First-principles data

Task: estimate the MACE-MPA-0 (machine-learned potential) result for Sr3Co2O4Cl2(101) (I4/mmm) (thickness t = 3.8 Å).
Answer: surface formation energy 0.64 J m-2

Q: What does r²SCAN give for YbAl2Ge2(0001) (P-3m1) (thickness t = 6.7 Å)?
A: The average nearest-neighbor distance is 2.578 Å and the minimum atomic pair distance r_min is 2.446 Å.